Within r²SCAN, an N dangling-bond site backed by two Si with H added, close to the Si$_{3}$N$_{4}$/polar-Al$_{0.25}$Ga$_{0.75}$N interfaces (3.3 Å into the amorphous Si3N4 from interface 1, the metal face, (0001), of Al0.25Ga0.75N against Si3N4) (remark: one site in one model; a lower structure may be missing; not checked against measurements) is found to have a binding energy (positive if bound) relative to interstitial H 5.7 Å into the amorphous Si3N4 (Fermi level at the VBM of Al0.25Ga0.75N) of 0.87 eV.